Calculated properties

1. orthorhombic Sc$_{6}$Mg$_{5}$Sb [No. 65]: r2SCAN electronic density of states N(E$_{F}$) with SO coupling 0.77 per eV per atom